Simulation summary

We ran r2SCAN on an O atom (bonded to 3 In and 1 Ga; 3.56 Å from the defect) at an O vacancy (charge 0; the missing O was bonded to 2 Ga and 1 Zn; nearest metals Ga at 1.5 Å, Zn at 1.8 Å, In at 2.5 Å, Ga at 3.0 Å and Zn at 3.2 Å) in amorphous In-Ga-Zn oxide (In:Ga:Zn = 2:3:1) (remark: not checked against measurements; a learned potential made the glass; with the core hole its sign may differ) and found that its O 1s XPS binding energy shift (initial-state approximation) referenced to the mean of all O sites in the defect-free film is 0.11 eV and its change in the atom's initial-state O 1s binding energy on introducing the defect is -0.01 eV. When CH2 adsorbed on the Rh(111) surface with 1.9 preadsorbed Cp ligands per nm² (1.57 nm² cell) is calculated with RPBE//rev-vdW-DF2 (remark: the same calculation in rev-vdW-DF2 missed its lab check on clean surfaces), the formation energy relative to CH4(g) and H2(g) is 1.31 eV. When a Zn atom (bonded to 4 O; 2.87 Å from the defect) at interstitial H (charge +1; as a hydroxyl; nearest metals In at 2.5 Å, Ga at 2.5 Å, Zn at 2.9 Å, In at 2.9 Å and In at 3.1 Å) in amorphous In-Ga-Zn-O (In:Ga:Zn = 5:1:3) is calculated with LAK on r²SCAN geometries (remark: such values missed their lab check; a learned potential made the glass; includes a lasting rearrangement of the glass), the ⁶⁷Zn quadrupolar coupling constant C_Q is -28.1 MHz. We ran LAK on r²SCAN geometries on β-Ga2O3 (space group C2/m) doped with 1.6×10²¹ cm⁻³ Mn (4.17% substitution on the Ga sublattice) (periodic array of neutral dopants, site beside 6 O, at the undoped r2SCAN lattice, site symmetry m, no spin-orbit coupling) (remark: not checked against measurements; another form is close in energy, and other methods may prefer it) and found that its VBM shift upon doping, with host-core alignment is 0.003 eV, its spectral weight retained by the valence band edge is 97 %, its VBM weight on Mn is 4.8 %, its exchange splitting of the valence band maximum (minority minus majority spin) is 0.022 eV, its doping-induced conduction band edge shift (aligned at the host cores) is 0.105 eV and its unfolded weight at the conduction band edge Ec is 98 %.